According to r²SCAN, the (11-20) surface of Ba2Pd6AlSb [R-3m] (13.7 Å film) (remark: doubtful: the cells may differ in a second way, such as a distortion that only some of them made, so their differences needn't come from the stated change) has a density of states within about 0.2 eV of the Fermi level of 0.413 states/eV per atom.

At the r²SCAN level, a neutral Sn interstitial in Sn3Si4 [C2/m] (42-atom cell) (remark: doubtful: the cell, or its vacuum, may be too small for this result) shows a largest shift of a host atom of 1.036 Å.

At the vdW-DF level, Ru substituting for In (Ru_In) in chalcopyrite silver indium disulfide (on 1 of 8 sublattice sites) (remark: doubtful: it includes the strain energy of another functional's geometry) shows a substitution energy of 2.3 eV.

According to MACE-MPA-0 (machine-learned potential), BaAuO2 [P63/mmc] (remark: without LO-TO splitting) has a top optical phonon of 650 cm⁻¹.

At the WC level, Ge substituting for In (Ge_In) in tetragonal InZn₂Au₂ [No. 139] (on 1 of 5 sublattice sites) shows a density of states within about 0.4 eV of the Fermi level of 0.296 states/eV per atom.

At the PBEsol level, Nb6IrAu [Pm-3] shows a volume of 17 Å³ per atom.

At the r²SCAN level, Zn substituting for Ag (Zn_Ag) in orthorhombic AgPt₃La₄ [No. 25] (on 1 of 4 sublattice sites) shows a lattice constant a of 4.011 Å, a lattice constant b of 4.644 Å, a lattice constant c of 11.18 Å, a mean distance from the doped site to its 9 nearest neighbours of 3.088 Å and a change in volume per atom of -0.203 %.

According to r2SCAN-L, tetragonal PdZr₂Sb₃ [No. 115] has a density of states within about 0.4 eV of the Fermi level of 0.509 states/eV per atom.

According to r²SCAN, Cu substituting for B (site 1 of 4) in B3Si [Imma] (1 in 48) has a lattice constant a of 8.309 Å, a lattice constant b of 12.61 Å, a lattice constant c of 6.278 Å, a mean distance from the doped site to its 6 nearest neighbours of 2.091 Å and a change in volume per atom of 0.919 %.

According to PET-MAD-S 1.6+D3(BJ) (machine-learned potential), Zn2SnGeAs4 [C2] has a volume of 24 Å³ per atom.

According to PET-OMat-S (machine-learned potential), monoclinic ZrCr₂S₄ [No. 12] has a volume of 18 Å³ per atom.

According to r²SCAN, the hexagonal TaHfB₄ (112̄0) surface [No. 191] (9.3 Å thick film) has a surface energy of 2.8 J/m².

At the r²SCAN level, Sb substituting for Nb in C15 NbCr2 [Fd-3m] (1 in 8) shows a lattice constant a of 6.910 Å, a mean distance from the doped site to its 16 nearest neighbours of 2.889 Å and a change in volume per atom of -0.145 %.

According to DSH, Cu substituting for Zn (Cu_Zn) in monoclinic Sn₂ZnCdRb₄ [No. 12] (on 1 of 4 sublattice sites) has a theoretical widest gap near the Fermi level of 0.281 eV, a net spin moment of the cell of 1 μB and a largest spin moment on one atom of 0.150 μB.

According to HSE06, neutral Li at an interstitial site (Liᵢ) in orthorhombic AlGaS₃ [No. 62] (40 atoms per supercell, pure elements as reference) (remark: doubtful: it includes the strain energy of another functional's geometry) has a defect formation energy of 0.0 eV.

At the LDA level, the orthorhombic Al₄GaPAs₄ (100) surface [No. 44] (6.0 Å thick film) (remark: doubtful: it includes the strain energy of another functional's geometry) shows a surface energy of 1.0 J/m².